Calculated properties

Formula, Symmetry, Theory, Heat of formation [eV atom⁻¹]
NaLiSO4, P63, GGA-PBE, -1.8
LaIrSi-type BaPtAs, -, PET-OMat-S (machine-learned potential), -1.0